* Au6Zn2Cu [P-1]: vdW-DF3-opt1 (remark: doubtful: the cell and its end members may not have kept one structure) excess enthalpy over a mechanical mixture of C2/m Au2Cu and C2/m Au2Zn -7.288 meV per atom